First-principles data

tin iridium sulfide SnIrS (P2_1/c) by r2SCAN shifted to the HSE06 gap → refractive index at long wavelengths 3.95, electronic permittivity 15.6, refractive index at 589 nm 4.48, birefringence at long wavelengths 0.205, birefringence at 589 nm 0.318, onset of direct absorption at 1 per μm 1.30 eV
copper chromium selenide CuCr5Se8 (F-43m) by r2SCAN meta-GGA → magnetisation 0.61 T, spin polarisation at Fermi level 100 %
intermetallic Cs2PdBi2 (Cmcm) by r2SCAN+rVV10 → calculated least direct gap 0.96 eV, calculated band gap with spin-orbit coupling 0.71 eV
intermetallic Y4NiIn (F-43m) by r2SCAN meta-GGA → bulk modulus 60 GPa
LiTiO5P (P-1) by r2SCAN meta-GGA → hole mass (at 10° from the normal to the bc plane) 2.7 m_e, hole mass (at 22° from [011]) 9.9 m_e, hole mass (at 15° from [01−1]) 27 m_e
barium strontium cobalt fluoride BaSr2CoF8 (P2/m) by r2SCAN+U → elastic constant (C44) 22.7 GPa, elastic constant (C55) 28.0 GPa, elastic constant (C66) 31.0 GPa, elastic constant (C15) -0.8 GPa, elastic constant (C25) 4.4 GPa, elastic constant (C35) -3.1 GPa
titanium tin arsenide TiSnAs (P4/nmm) by r2SCAN meta-GGA → electrons per atom (filled shells, Ti 3d) 2.9, band centre from the Fermi level (filled shells, Ti 3d) -2.39 eV, electrons per atom (filled shells, Sn 5s) 1.6, band centre from the Fermi level (filled shells, Sn 5s) -6.85 eV, electrons per atom (filled shells, Sn 5p) 2.4, electrons per atom (filled shells, As 4s) 1.6
lanthanum rhodium iridium germanide La2RhIr4Ge3 (P-4m2) by r2SCAN meta-GGA → states at the Fermi level 0.45 per eV per atom
Co3O2F4 (P2_1/c) by r2SCAN+U → mean Bader basin volume (Co) 8.2 Å³, mean Bader basin volume (O) 12.5 Å³, mean Bader basin volume (F) 11.9 Å³
Hf3CTe (Cmcm) by r2SCAN meta-GGA → absorption of a small sphere in water (400 to 700 nm) 17 μm²/μm³, absorption of a small sphere in water (700 to 1350 nm) 5.4 μm²/μm³
intermetallic Y3Cu8Al3 (Immm) by r2SCAN meta-GGA → states at the Fermi level per eV per atom of its element (Y 4d) 0.84, states at the Fermi level per eV per atom of its element (Cu 3d) 0.11, states at the Fermi level per eV per atom of its element (Al 3p) 0.55
ordered Mg0.5Zn0.5Te (R3m) by HSE06 hybrid DFT → calculated least direct gap 2.34 eV, calculated band gap with spin-orbit coupling 2.04 eV, calculated least direct gap with spin-orbit coupling 2.04 eV